Simulation summary

Formula & Space group & System & Theory & Length of lattice vector a [Å] & Cell length c [Å] & Mass per unit volume [g/cm3] & Mean nearest-neighbour distance [Å] & Shortest As–neighbor distance in the first coordination shell [Å] & Longest As–neighbour distance in the first coordination sphere [Å] \\
\hline
Al2PAs & R3m & +0.75% biaxial strain in the (11-20) plane & GGA-PBEsol & 3.959 & 19.46 & 3.033 & 2.401 & 2.438 & 2.469 \\